Computed values

HSE06-D3(BJ)//r2SCAN+rVV10 gives the etch step (*Ge)2(*GeH)Ge• + HCl(g) → (*Ge)2(*GeH)GeCl + H(g) (the dangling bond taking Cl from HCl) on germanium (100) surface in the 2×1 reconstruction with one hydrogen atom at each end of every dimer (1.28 nm² slab model) (remark: its k-points omit Γ, so the gap may be too wide) a calculated pre-reaction bandgap of the thin slab with surface states of 1.09 eV, a slab valence band maximum (VBM) including surface states, relative to vacuum, before reaction of -5.11 eV, an E_LUMO − E_vac of the slab before reaction of -4.02 eV, a calculated E_g of the thin slab at the TS, surface states included of 1.75 eV, a calculated E_g (thin slab with surface states, after the step, any gaseous product desorbed) of 1.75 eV and a highest occupied eigenvalue of the reacted slab, referenced to the vacuum level, with no gas-phase products present of -5.42 eV. hybrid DFT (HSE06) predicts that the Mg-N pair (Mg_{In}–N_{O}) in bixbyite diindium trioxide (Ia-3) (charge +1, spin 1/2, on the In site with 6 O at a mean 2.19 Å, about C1 symmetry, nucleus: In with 5 O at 2.12 to 2.24 Å and 1 N at 2.29 Å, 2.29 Å from the atom with the most spin) has an atomic spin population (Voronoi partitioning) of -0.002 electrons, a PAW-sphere s spin population of the atom of -0.004 electrons, a N_p↑ − N_p↓ in the atom's PAW sphere of -0.002 electrons and an integrated d spin density inside the atomic PAW sphere of 0.002 electrons. RPBE on rescaled r2SCAN geometries gives the O-O pair (interstitial O) in molybdenum (Mo) (Im-3m) (108-site supercell, 3.87 Å apart, sharing 1 host neighbour, one O beside 4 Mo, one O beside 5 Mo) (remark: not checked against measurements; the interaction reaches far, so further shells and periodic images may matter) a pair binding energy (positive when binding is favorable) of 0.331 eV. DFT (PBEsol) gives the solute Zn on the (100) surface of copper (Cu) (Fm-3m) (Zn adsorbed on the terrace of unreconstructed stepped (9 -1 1), with 11.4 Å terraces and step edges parallel to [011], one adatom every 7.6 Å along the step direction) a z − z(unrelaxed terrace) of 1.65 Å and a minimum Zn-Cu distance of 2.45 Å. r2SCAN+rVV10 predicts that polar orthorhombic (Pca21) Hf0.5Zr0.5O2 with Zn on 3.12% of the cation sites and compensating vacancies on 1.56% of the O sites (coherent with the (001) plane of the polar phase at +2% biaxial strain, in its own most stable orientation, one SQS supercell (Zr16Hf15ZnO63)) has an average effective coordination number of O of 3.3 and an average bond length of O of 2.141 Å. r2SCAN+rVV10 gives the etch step *TiF + HF(g) → *TiF-F + H (on 1 O) (HF splitting its H-F bond) on fluorinated rutile TiO2(110) surface with 5.2 terminal and 5.2 bridging F atoms per nm² (A = 1.15 nm² per surface cell) (remark: sensitive to the slab's thickness; the surface is metastable, as it has a lower form) a Bader atomic charge of the reacting titanium atom in the transition-state structure of 2.38 e, a Bader atomic charge of the reacting oxygen atom in the transition-state structure of -1.24 e, a Bader atomic charge of the reacting fluorine atom in the transition-state structure of -0.69 e and a Bader atomic charge of the reacting hydrogen atom in the transition-state structure of 0.68 e. HSE06 (partly with r2SCAN force constants) + T-matrix and Boltzmann transport predicts that interstitial Zn in MgO (Fm-3m) (neutral, 1e20 defects/cm³) (remark: the same calculation in r2SCAN missed its lab check) has a lattice thermal conductivity reduction at 300 K of 45 % and a 1/κ_defective − 1/κ_pristine at 300 K of 15 m K/kW. LAK on r2SCAN geometries predicts that an O atom (bonded to 2 In and 1 Ga; to 1 In and 2 Ga without the defect; 3.15 Å from the defect) at an O vacancy (charge 0; the missing O was bonded to 1 In and 2 Zn; nearest metals Zn at 1.9 Å, Zn at 2.0 Å, Ga at 2.7 Å, In at 2.7 Å and Zn at 3.5 Å) in a-InGaZnO (In:Ga:Zn = 1:1:2) (remark: such values missed their lab check; a learned potential made the glass) has an oxygen-17 quadrupolar coupling C_Q of 3.89 MHz. HSE06//r2SCAN+rVV10 predicts that Ru single adatom on one-layer WSe2, 1.5% biaxial stretch (remark: the same calculation in r2SCAN+rVV10 missed its lab check on barriers) has a lowest-barrier direction's hop activation energy of 0.847 eV. r2SCAN+rVV10 gives the Ru/o-HfO2/Ru stack in short circuit ((111)-oriented Pca2_1 film, (0001)-oriented metal) (6 cation planes thick, hcp Ru strained to fit the film, abrupt single-domain model, polarization counted from cubic fluorite, with 1/2 H added for each outermost cation at its top interface, polarized away from the top interface, at the interface that the polarization points away from) (remark: not checked against measurements) a N_contacts/A for Hf(film)–Ru(electrode) of 26.7 per nm², a shortest Hf(film)–Ru(electrode) distance of 3.10 Å and an avg. contact length, film Hf to electrode Ru of 3.49 Å. DD-PBE0 on r2SCAN geometries predicts that an Mo atom dissolved interstitially in amorphous GeO2 (total charge 0, sample mean over the set of cells) (remark: not checked against measurements; a learned potential made the glass; a saddle is unconfirmed; a lower path may be missing) has an energy barrier to migrate 10 Å from the most stable site of 4.72 eV. DFT (r2SCAN) predicts that substitutional Fe on the Al site in 2H-aluminium nitride (total magnetization (μB): 5 for q = 0, 4 for q = -1) (remark: such values missed their lab check) has a spectral width of the emission at T = 0 K (e⁻ capture, initial q = 0) of 0.55 eV and a photoluminescence linewidth at 0 K for recombination of a valence-band hole with the defect in charge state -1 of 0.56 eV. r2SCAN+rVV10 gives the band of the bend of OH bonded to two Zr (the 3rd highest in wavenumber of 3 such; 2 modes per cell) at the reacting site before the step O-H* + HfCl4 → O-HfCl3* + HCl on hydroxylated monoclinic ZrO2(001), with 7.5 bridging OH per nm² (1.1 nm² cell) (remark: such values missed their lab check in r2SCAN+rVV10; less sure, as it couples to atoms that were held) a position of the band's lowest-lying mode in the harmonic approximation of 576 1/cm and a harmonic vibrational frequency of the band's highest mode of 593 1/cm. r2SCAN molecular dynamics predicts that one impact of a neutral 25 eV Kr atom on p(2×2) asymmetric-dimer model of clean Si(100) (launched straight down at a 0 K slab, toward a spot 0.1 Å from the highest Si atom, on a line 0.10 Å from a top Si and 1.82 Å from another Si 1.4 Å below the top, depths counted down from the highest host atom, negative values lying above it) (remark: one trajectory, not a mean) has a shortest projectile–atom distance in the 69.8 fs snapshot of 2.92 Å, a shortest projectile–atom distance in the 121.3 fs snapshot of 2.50 Å, a shortest projectile–atom distance in the 205.3 fs snapshot of 2.86 Å, a shortest projectile–atom distance in the 304.3 fs snapshot of 3.66 Å and a shortest projectile–atom distance in the 358.3 fs snapshot of 4.29 Å. RPBE//r2SCAN+rVV10 gives the reaction HfH2* + F* + H2(g) → HfH3* + HF(g) at the added Hf atom (originally bonded to 6 F) on (100) HfF4 with one additional HfF4 unit (A = 1.52 nm² per surface cell) (remark: not checked against measurements) a reaction energy ΔE for taking up the ligand of 1.71 eV. DFT (r2SCAN) gives substitutional Cd on the Si site in dinickel silicide (Ni2Si) (Pnma) (remark: not checked against measurements) a dissolution energy of Cd with elemental bulk Cd and Si as reference states of 2.25 eV. r2SCAN+rVV10 gives the (0001) face of β-Si3N4 (6.0 NH2 + 6.0 NH per nm²) after adsorption of 5.3 HF per nm² (A = 1.50 nm² per surface cell) a vacuum-level shift ΔE_vac from the unmodified surface, with the slab-interior potential as reference of 0.46 eV. B2GP-PLYP-D3(BJ)//ωB97X-D3(BJ) gives the gas-phase dissociative electron attachment e⁻ + SbCl3(NMe3) → SbCl2(NMe3)⁻ + Cl (remark: not checked against measurements) a thermochemical threshold at 0 K of 1.88 eV. B3LYP-D4/C-PCM gives aqueous Si(OH)2-CH2 in the ring Si(OH)2CH2(SiH2CH2) (prior to attack on the bond marked by the dash) a Si-C bond distance (bond to the leaving group) of 1.874 Å. r2SCAN+rVV10 gives a single S adatom on bare GaN(10-10) a shortest distance to an Ga atom at the transition state of the lowest-barrier hop of 2.24 Å, a Δz from the clean surface's topmost atom, at the saddle point of the hop with the lowest activation energy of 2.04 Å, a Bader charge at the saddle point for the most favorable hop of -0.51 e and a magnitude of the adatom's Hirshfeld spin moment at the transition state of the lowest-barrier hop of 0.87 μ_B. r2SCAN molecular dynamics predicts that the recoil ejection of O from the surface of rearranged form of fluorinated β-Ga2O3(010), with terminal F and bridging F (O held by 3 O-Ga bonds to the surface, 1.75 Å below the outermost atom, knocked at 25° to the outward normal with a random open azimuth, 10.05 eV recoil, single trajectory, 1.37 nm² slab cell, 0 K) has a potential energy change at 5.84 fs of 1.52 eV, a potential energy change at 11.61 fs of 4.48 eV, a potential energy change at 19.47 fs of 7.00 eV, a potential energy change at 30.79 fs of 7.80 eV, a potential energy change at 42.23 fs of 8.35 eV and a potential energy change at 58.51 fs of 8.65 eV. RPBE//r2SCAN+rVV10 gives the etch step *YF + *O + HF(g) + HF(g) → *YF-F + *O-H + HF(g) (HF splitting its H-F bond over YF and O, with a second HF as the proton's relay) on fluorinated (111)-oriented bixbyite Y2O3 surface with 3.1 × 10¹⁴ bridging F atoms/cm² (at a site with one Y that starts bonded to O at 2.21, O at 2.27, O at 2.30, O at 2.32, O at 2.34 and F at 2.40 Å, 1.94 nm² cell) (remark: not checked against measurements) a ΔE (separated reactants → separated products) of -1.03 eV, a reaction energy from separated reactants to separated products at the most favorable site found of -1.01 eV, an energy change on forming the adsorbed products from the separated reactants of -1.54 eV and a desorption energy of the gas-phase product of 0.51 eV. HISS predicts that Zn substituting for Al near the a-Al2O3/a-In3GaZn2O8 interface (0.3 Å from interface 1 in a-In3GaZn2O8, coordinated by 5 O) (remark: one site in one model; a metastable level in HSE06; the same calculation in HSE06 missed its lab check) has an E(0/-1) − E_V, with E_V of amorphous In3GaZn2O8 of 1.56 eV. HSE06 on r2SCAN geometries gives a Ga atom (bonded to 5 O; 3.78 Å from the defect) at an O vacancy holding one H (charge +1; as H on metal; the missing O was bonded to 2 In and 2 Ga; nearest metals Ga at 1.6 Å, In at 2.2 Å, In at 2.3 Å, Ga at 2.6 Å and Ga at 3.6 Å) in amorphous In-Ga mixed oxide with a molar In-to-Ga ratio of 1:1 (remark: such values missed their lab check; a learned potential made the glass) a ⁷¹Ga C_Q of -16.4 MHz.